{"compound": "Ag₂Cu₂TeO₆ (010)", "space_group": "C2/m", "system": "8.8 Å thin film", "method": "HSEsol", "remark": "not the ground state", "calculated band gap [eV]": 2.0}
{"compound": "LaNb₂Al₄ (100)", "space_group": "I4/mmm", "system": "3.5 Å thin film", "method": "DFT-HSE06", "calculated band gap [eV]": 0.0}
{"compound": "Sr₂MnReSi₂", "space_group": "P-4m2", "method": "N12", "calculated band gap [eV]": 0.0}
{"compound": "B₅P₂AsSb₂ (100)", "space_group": "C2", "system": "11.5 Å thin film", "method": "DFT-HSE06", "calculated band gap [eV]": 0.8}